GaCBr, two-dimensional crystal, two layers, parallel, Br over C / PBE+D3(BJ) / bilayer binding energy 0.288 J/m^2
ZrCl, two-dimensional crystal, two layers, parallel, Cl over Zr / DFT (LDA) / bilayer binding energy 0.204 J/m^2
SnSb2Se2Te2, two-dimensional crystal, two layers, parallel, Te over Sn / PBE+D3(BJ) / bilayer binding energy 0.396 J/m^2
BP, two-dimensional crystal, two layers, parallel, B over B / rev-vdW-DF2 / bilayer binding energy 0.210 J/m^2
InGaSe2, sheet, two layers, turned 180°, Se over a hollow / PET-MAD-S 1.6+D3(BJ) (machine-learned potential) / bilayer binding energy 0.290 J/m^2
GeSSe, sheet, two layers, turned 180°, Se over S / PBE+D3(BJ) / bilayer binding energy 0.215 J/m^2
ScSbSeTe2, sheet, two layers, parallel, Se over Sc / PBE+D3(BJ) / bilayer binding energy 0.367 J/m^2
WSTe, two-dimensional crystal, two layers, parallel, S over Te / PBE+D3(BJ) / bilayer binding energy 0.392 J/m^2